Q: What does HSE06 on r2SCAN+rVV10 geometries give for 2H-WSe2 (P63/mmc) with F on 6.25% of the Se sites (2.0×10²¹ cm⁻³) (bulk layered crystal, periodic array of neutral dopants, at the undoped r2SCAN+rVV10 lattice, site symmetry m, no spin-orbit coupling) (remark: not checked against measurements; another form is close in energy, and other methods may prefer it)?
A: The magnetic moment per dopant is 1 μB, the magnetic moment on F is 0.04 μB and the magnetic moment on F's neighbors is 0.84 μB.

Q: What does r2SCAN give for AlAs (F-43m) with O on 1.56% of the As sites (3.4×10²⁰ cm⁻³) (periodic array of neutral dopants, at the undoped r2SCAN lattice, site symmetry 3m, no spin-orbit coupling) (remark: not checked against measurements)?
A: The magnetic moment per dopant is 1 μB, the magnetic moment on O is 0.05 μB and the magnetic moment on O's neighbors is 0.17 μB.

Task: estimate the HSE06 on r2SCAN+rVV10 geometries result for γ-InSe (R3m) with Cl on 6.25% of the Se sites (1.1×10²¹ cm⁻³) (bulk layered crystal, periodic array of neutral dopants, site beside 3 In (in its layer's upper half, along z), at the undoped r2SCAN+rVV10 lattice, no spin-orbit coupling) (remark: not checked against measurements; unreliable, as the coarse k-mesh may polarize the carriers falsely).
Answer: magnetic moment per dopant 0.70 μB, magnetic moment on Cl 0.07 μB and magnetic moment on Cl's neighbors 0.17 μB

Task: estimate the LAK on r2SCAN geometries result for cubic BN (F-43m) with Mg at 1.56% of the B positions and a dopant density of 1.3 × 10²¹ /cm³ (periodically doped with neutral impurities, r2SCAN cell parameters from before doping, excluding SOC) (remark: not checked against measurements; its carriers are neither clearly free nor bound).
Answer: magnetic moment per dopant 0.98 μB, magnetic moment on Mg 0.03 μB and magnetic moment on Mg's neighbors 0.37 μB

Q: What does LAK on r2SCAN geometries give for heavily doped AlAs (F-43m) with 1.56% substitution of As by Ge ([Ge] = 3.4×10²⁰ cm⁻³) (periodically doped with neutral impurities, r2SCAN cell parameters from before doping, excluding SOC) (remark: not checked against measurements; its carriers are neither clearly free nor bound)?
A: The magnetic moment per dopant is 0.54 μB, the magnetic moment on Ge is 0.08 μB and the magnetic moment on Ge's neighbors is 0.03 μB.

Q: What does LAK on r2SCAN geometries give for GaSb (F-43m) with Pb on 3.12% of the Ga sites (5.5×10²⁰ cm⁻³) (periodic array of neutral dopants, at the undoped r2SCAN+rVV10 lattice, no spin-orbit coupling) (remark: not checked against measurements; its carriers are neither clearly free nor bound)?
A: The magnetic moment per dopant is 0.54 μB, the magnetic moment on Pb is 0.05 μB and the magnetic moment on Pb's neighbors is 0.30 μB.

Task: estimate the TASK on r2SCAN geometries result for ZnSe (F-43m) with In on 6.25% of the Zn sites (1.4×10²¹ cm⁻³) (periodic array of neutral dopants, at the undoped r2SCAN lattice, no spin-orbit coupling) (remark: not checked against measurements; its carriers are neither clearly free nor bound).
Answer: magnetic moment per dopant 1 μB, magnetic moment on In 0.19 μB and magnetic moment on In's neighbors 0.34 μB

Task: estimate the HSE06 on r2SCAN geometries result for SiGe (F-43m) at 6.25% Mg occupancy of the Si site (1.5×10²¹ Mg atoms per cm³) (ordered alloy phase, periodic dopants in the neutral charge state, undoped r2SCAN lattice vectors, spin-orbit effects omitted) (remark: not checked against measurements; unreliable, as the coarse k-mesh may polarize the carriers falsely; its carriers are neither clearly free nor bound).
Answer: magnetic moment per dopant 2 μB, magnetic moment on Mg 0.06 μB and magnetic moment on Mg's neighbors 0.57 μB

Task: estimate the r2SCAN result for Ge (Fd-3m) doped with 0.781 at.% substitutional V (3.4×10²⁰ cm⁻³) (periodic arrangement of neutral dopant atoms, undoped bulk r2SCAN cell dimensions, without spin-orbit coupling, E_CBM evaluated at L) (remark: not checked against measurements).
Answer: magnetic moment per dopant 2.2 μB, magnetic moment on V 2.01 μB and magnetic moment on V's neighbors -0.15 μB

Task: estimate the TASK on r2SCAN geometries result for cubic BN (F-43m) with Ge at 6.25% of the N positions and a dopant density of 5.3 × 10²¹ /cm³ (ordered doping, neutral -43m-symmetry centers, lattice parameters constrained to undoped r2SCAN values, excluding spin-orbit coupling) (remark: not checked against measurements; another form is close in energy, and other methods may prefer it; its carriers are neither clearly free nor bound).
Answer: magnetic moment per dopant 0.96 μB, magnetic moment on Ge 0.30 μB and magnetic moment on Ge's neighbors 0.24 μB

Task: estimate the TASK on r2SCAN geometries result for MgZnO2 (Pmc21) with 6.25% of the Mg sites occupied by Ce (1.3×10²¹ cm⁻³) (ordered alloy phase, periodic dopants in the neutral charge state, undoped r2SCAN lattice vectors, spin-orbit effects omitted) (remark: not checked against measurements).
Answer: magnetic moment per dopant 1.03 μB, magnetic moment on Ce 0.97 μB and magnetic moment on Ce's neighbors -0.05 μB

Task: estimate the r2SCAN on r2SCAN+rVV10 geometries result for 2H-MoS2 (P63/mmc) with Cl on 1.56% of the S sites (5.8×10²⁰ cm⁻³) (bulk layered crystal, periodic array of neutral dopants, at the undoped r2SCAN+rVV10 lattice, site symmetry m, no spin-orbit coupling) (remark: not checked against measurements; another form is close in energy, and other methods may prefer it).
Answer: magnetic moment per dopant 1 μB, magnetic moment on Cl 0.07 μB and magnetic moment on Cl's neighbors 0.83 μB

Q: What does r2SCAN give for Fd-3m Si with [Mn_Si] = 1.5×10²¹ cm⁻³ (3.12% of lattice sites) (periodically doped with neutral impurities, r2SCAN cell parameters from before doping, excluding SOC) (remark: not checked against measurements; its carriers are neither clearly free nor bound)?
A: The magnetic moment per dopant is 3 μB, the magnetic moment on Mn is 3.50 μB and the magnetic moment on Mn's neighbors is -0.33 μB.

Task: estimate the LAK on r2SCAN geometries result for heavily doped GaAs (F-43m) with 3.12% substitution of Ga by Mn ([Mn] = 6.9×10²⁰ cm⁻³) (ordered doping, neutral -43m-symmetry centers, lattice parameters constrained to undoped r2SCAN values, excluding spin-orbit coupling) (remark: not checked against measurements).
Answer: magnetic moment per dopant 4 μB, magnetic moment on Mn 4.08 μB and magnetic moment on Mn's neighbors -0.21 μB

Q: What does r2SCAN give for Mg-doped 3C-SiC (F-43m, 7.6×10²⁰ cm⁻³, 1.56% of Si sites substituted) (periodically doped with neutral impurities, r2SCAN cell parameters from before doping, excluding SOC) (remark: not checked against measurements)?
A: The magnetic moment per dopant is 2 μB, the magnetic moment on Mg is 0.05 μB and the magnetic moment on Mg's neighbors is 0.69 μB.

Q: What does r2SCAN give for Tl-doped 3C-SiC (F-43m) with 6.25% of the Si sites substituted (3.0×10²¹ cm⁻³) (periodic impurity array (q = 0), undoped r2SCAN latt. params., site sym. -43m) (remark: not checked against measurements; the moment in the relaxation may come from a coarse k-mesh)?
A: The magnetic moment per dopant is 0.29 μB.

Task: estimate the r2SCAN result for P63mc AlN containing 3.0×10²¹ cm⁻³ of Se_N substitutional defects (6.25% of N sites) (periodically doped with neutral impurities, r2SCAN cell parameters from before doping, excluding SOC) (remark: not checked against measurements; the structure may be peculiar to so small a cell).
Answer: magnetic moment per dopant 1 μB, magnetic moment on Se 0.00 μB and magnetic moment on Se's neighbors 0.23 μB

Task: estimate the TASK on r2SCAN+rVV10 geometries result for 2H-WS2 (P63/mmc) with Fe on 4.17% of the W sites (7.7×10²⁰ cm⁻³) (bulk layered crystal, periodic array of neutral dopants, at the undoped r2SCAN+rVV10 lattice, site symmetry -6m2, no spin-orbit coupling) (remark: not checked against measurements; another form is close in energy, and other methods may prefer it).
Answer: magnetic moment per dopant 2 μB, magnetic moment on Fe 3.40 μB and magnetic moment on Fe's neighbors 0.37 μB

Task: estimate the r2SCAN result for ZnO (P63mc) with Mn on 1.39% of the Zn sites (5.9×10²⁰ cm⁻³) (periodic array of neutral dopants, at the undoped r2SCAN lattice, no spin-orbit coupling) (remark: not checked against measurements).
Answer: magnetic moment per dopant 5 μB, magnetic moment on Mn 4.43 μB and magnetic moment on Mn's neighbors 0.19 μB

Task: estimate the HSE06 on r2SCAN geometries result for InP (F-43m) at 6.25% Pb occupancy of the In site (1.2×10²¹ Pb atoms per cm³) (neutral dopants in a periodic supercell, lattice constants fixed at the undoped r2SCAN+rVV10 values, without SOC) (remark: not checked against measurements; its carriers are neither clearly free nor bound).
Answer: magnetic moment per dopant 1 μB, magnetic moment on Pb 0.16 μB and magnetic moment on Pb's neighbors 0.42 μB

Task: estimate the LAK on r2SCAN+rVV10 geometries result for 2H-WSe2:Tc (P63/mmc, [Tc] = 6.7×10²⁰ cm⁻³, 4.17% of W sites) (bulk, neutral dopants in a periodic supercell, pristine r2SCAN+rVV10 lattice constants, C2v site symmetry, SOC neglected) (remark: not checked against measurements; another form is close in energy, and other methods may prefer it).
Answer: magnetic moment per dopant 1 μB, magnetic moment on Tc 0.52 μB and magnetic moment on Tc's neighbors 0.08 μB

Q: What does LAK on r2SCAN+rVV10 geometries give for 2H-WSe2 (P63/mmc) with Re on 12.5% of the W sites (2.0×10²¹ cm⁻³) (bulk layered crystal, periodic array of neutral dopants, at the undoped r2SCAN+rVV10 lattice, site symmetry mm2, no spin-orbit coupling) (remark: not checked against measurements; another form is close in energy, and other methods may prefer it; its carriers are neither clearly free nor bound)?
A: The magnetic moment per dopant is 0.91 μB, the magnetic moment on Re is 0.49 μB and the magnetic moment on Re's neighbors is 0.06 μB.

Task: estimate the TASK on r2SCAN geometries result for c-Ge (Fd-3m) containing 1.4×10²¹ V atoms per cm³ on lattice sites (3.12 at.%) (periodic arrangement of neutral dopant atoms, undoped bulk r2SCAN cell dimensions, without spin-orbit coupling, E_CBM evaluated at L) (remark: not checked against measurements).
Answer: magnetic moment per dopant 2.35 μB, magnetic moment on V 2.41 μB and magnetic moment on V's neighbors -0.23 μB

Task: estimate the HSE06 on r2SCAN geometries result for MgZnO2 (Pmc21) with 12.5% of the Mg sites occupied by Sb (2.6×10²¹ cm⁻³) (ordered alloy, neutral dopant supercell, cell not relaxed after doping (undoped r2SCAN lattice), m site, no spin-orbit) (remark: not checked against measurements; the host is distorted throughout the cell; another form is close in energy, and other methods may prefer it).
Answer: magnetic moment per dopant 1 μB, magnetic moment on Sb 0.40 μB and magnetic moment on Sb's neighbors 0.21 μB

Task: estimate the TASK on r2SCAN geometries result for C-doped GaAlAs2 (P-4m2, 6.25% of Al sites substituted, 6.8×10²⁰ cm⁻³) (ordered alloy phase, periodic dopants in the neutral charge state, undoped r2SCAN lattice vectors, spin-orbit effects omitted) (remark: not checked against measurements).
Answer: magnetic moment per dopant 0.96 μB, magnetic moment on C 0.16 μB and magnetic moment on C's neighbors 0.20 μB

Q: What does r2SCAN give for vanadium-doped SiGe (F-43m) with a dopant concentration of 7.3×10²⁰ atoms/cm³ (3.12% of the silicon replaced) (ordered alloy phase, periodic dopants in the neutral charge state, undoped r2SCAN lattice vectors, spin-orbit effects omitted) (remark: not checked against measurements)?
A: The magnetic moment per dopant is 2.49 μB, the magnetic moment on V is 2.11 μB and the magnetic moment on V's neighbors is -0.13 μB.

Q: What does TASK on r2SCAN geometries give for cubic BN (F-43m) with Ge at 3.12% of the N positions and a dopant density of 2.7 × 10²¹ /cm³ (ordered doping, neutral 3m-symmetry centers, lattice parameters constrained to undoped r2SCAN values, excluding spin-orbit coupling) (remark: not checked against measurements; another form is close in energy, and other methods may prefer it)?
A: The magnetic moment per dopant is 1 μB, the magnetic moment on Ge is 0.31 μB and the magnetic moment on Ge's neighbors is 0.27 μB.

Q: What does r2SCAN give for Fd-3m Si with [Cd_Si] = 1.5×10²¹ cm⁻³ (3.12% of lattice sites) (periodic impurity array (q = 0), undoped r2SCAN latt. params., site sym. -43m) (remark: not checked against measurements; the moment in the relaxation may come from a coarse k-mesh)?
A: The magnetic moment per dopant is 0.86 μB.

Q: What does TASK on r2SCAN+rVV10 geometries give for 2H-MoSe2:Fe (P63/mmc, [Fe] = 6.7×10²⁰ cm⁻³, 4.17% of Mo sites) (bulk, neutral dopants in a periodic supercell, pristine r2SCAN+rVV10 lattice constants, C2v site symmetry, SOC neglected) (remark: not checked against measurements; another form is close in energy, and other methods may prefer it)?
A: The magnetic moment per dopant is 2 μB, the magnetic moment on Fe is 2.39 μB and the magnetic moment on Fe's neighbors is -0.38 μB.

Task: estimate the LAK on r2SCAN geometries result for C-doped InAlP2 (P-4m2, 3.12% of In sites substituted, 3.4×10²⁰ cm⁻³) (ordered alloy, neutral dopant supercell, cell not relaxed after doping (undoped r2SCAN lattice), m site, no spin-orbit) (remark: not checked against measurements; another form is close in energy, and other methods may prefer it).
Answer: magnetic moment per dopant 1 μB, magnetic moment on C 0.37 μB and magnetic moment on C's neighbors 0.03 μB